monoclinic GaAlO3 (C2/m); r²SCAN; net moment: 0.00 μB per atom
calcium bismuth oxide (Ca3Bi2O) (Pbam, no. 55); r2SCAN+rVV10; net moment: 0.00 μB per atom
BiTiO3Br (C2/m, no. 12); r2SCAN+rVV10; net moment: 0.00 μB per atom
YPd6Cd5 intermetallic (P2/m, no. 10); r²SCAN; net moment: 0.00 μB per atom
neodymium tungsten carbide (Nd2W2C3) (C2/m, no. 12); r²SCAN (remark: 4f moments left out); net moment: 0.00 μB per atom
Sr2Fe2O5 (Fmmm); r2SCAN+U; net moment: 0.00 μB per atom
Hg4TeSe3 (Pmm2, no. 25); HSE06+D3; net moment: 0.00 μB per atom
La5MgIn3 intermetallic (P6_3/mcm, no. 193); r²SCAN; net moment: 0.00 μB per atom
strontium cadmium zinc selenide (SrCd11Zn4Se16) (I-42m, no. 121); r2SCAN+rVV10; net moment: 0.00 μB per atom
σ-Ni2P2O7 (P2_1/c, no. 14); r2SCAN+U; net moment: 0.00 μB per atom
strontium actinium selenide (SrAc5Se8) (I-4, no. 82); r2SCAN+rVV10; net moment: 0.00 μB per atom
lutetium vanadium oxide (Lu2V2O7) (P-1, no. 2); r2SCAN+U; net moment: 0.18 μB per atom [experiment: Lu2V2O7 (pyrochlore, Fd-3m): saturation moment per atom = 0.169 μB (4.2 K)]
Ba2LuSbO6 (Fm-3m); HSE; net moment: 0.00 μB per atom
CaMg8Hg8Zn15Se32 (P-4); HSEsol; net moment: 0.00 μB per atom
Ca3NBr3 (P21/m); r²SCAN; net moment: 0.00 μB per atom
iron titanium fluoride (FeTi7F24) (P-1, no. 2); r2SCAN+U; net moment: 0.31 μB per atom
Ge2V2O7 (C2/c, no. 15); r2SCAN+U; net moment: 0.00 μB per atom
SrCu4Au8 intermetallic (I4/mmm, no. 139); r²SCAN; net moment: 0.00 μB per atom
strontium calcium silicide (SrCa3Si4) (Pmm2, no. 25); r²SCAN; net moment: 0.00 μB per atom
scandium molybdenum oxide (ScMo2O6) (P2_1/c, no. 14); r2SCAN+rVV10; net moment: 0.00 μB per atom
Ga4SnSb2Se (I-42m, no. 121); r2SCAN+rVV10; net moment: 0.00 μB per atom
Ti5Al3 intermetallic (I4/mcm, no. 140); r²SCAN; net moment: 0.00 μB per atom
Ta6Mo5Pt intermetallic (Immm, no. 71); r²SCAN; net moment: 0.00 μB per atom
Pd4Au3Zn (I4/mmm); r²SCAN; net moment: 0.00 μB per atom